Calculated properties

Hf3Rh2Al3 [P-62m] / DFT-r2SCAN / NN Hf–Rh separation 2.69 Å / NN Rh–Al separation 2.82 Å
ZnRh$_{4}$La$_{2}$Ge$_{3}$ [P$\bar{4}$m2] / DFT-r2SCAN / NN Rh–Ge separation 2.47 Å / NN Rh–Zn separation 2.52 Å / NN La–Rh separation 3.23 Å
BeAc$_{2}$BaS$_{5}$ [I4/mcm] / DFT-r2SCAN / NN Be–S separation 2.13 Å / NN Ac–S separation 2.96 Å / NN Ba–S separation 3.29 Å
Ga$_{2}$RhCa$_{3}$ [Pnma] / DFT-r2SCAN / NN Rh–Ga separation 2.46 Å / NN Ca–Rh separation 2.99 Å
Ir$_{2}$TaTiY [I$\bar{4}$m2] / DFT-r2SCAN / NN Ta–Ir separation 2.55 Å / NN Ti–Ir separation 2.55 Å / NN Y–Ir separation 3.32 Å
Sn$_{2}$AgPtBa [P4/nmm] / DFT-r2SCAN / NN Pt–Sn separation 2.69 Å / NN Ag–Sn separation 2.85 Å / NN Ba–Sn separation 3.61 Å
C15H13N5O2 [Pc] / r²SCAN+rVV10 / nearest-neighbour C–C distance 1.38 Å
Be$_{8}$Ru$_{3}$Ti [P3m1] / DFT-r2SCAN / nearest-neighbour Be–Be distance 2.12 Å / NN Ru–Be separation 2.49 Å / NN Ti–Be separation 2.55 Å
Eu$_{2}$RbBr$_{5}$ [I4/mcm] / r²SCAN+rVV10 / NN Eu–Br separation 3.01 Å / NN Rb–Br separation 3.55 Å
ThCr2Si2-type Co$_{2}$SrP$_{2}$ / DFT-r2SCAN / NN Co–P separation 2.19 Å / NN Sr–P separation 3.21 Å
MnCa$_{2}$H$_{6}$ [Fm$\bar{3}$m] / DFT-r2SCAN / NN Mn–H separation 1.65 Å / NN Ca–H separation 2.50 Å
SnIn$_{5}$Mg$_{8}$ [I$\bar{4}$] / DFT-r2SCAN / NN Mg–In separation 2.86 Å / NN Mg–Sn separation 2.89 Å
CsCo2Se3 [Cmcm] / r²SCAN+rVV10 / NN Co–Se separation 2.31 Å / NN Cs–Se separation 3.61 Å
ZnCu$_{2}$O$_{3}$ [Pmmn] / DFT-r2SCAN / NN Cu–O separation 1.92 Å / NN Zn–O separation 2.03 Å
ZnV$_{3}$C$_{2}$ [P6$_{3}$/mmc] / DFT-r2SCAN / NN V–C separation 1.97 Å / NN V–Zn separation 2.73 Å
Mo$_{3}$Sc$_{2}$Si$_{4}$ [P2$_{1}$/c] / DFT-r2SCAN / nearest-neighbour Si–Si distance 2.44 Å / NN Mo–Si separation 2.49 Å / NN Sc–Si separation 2.70 Å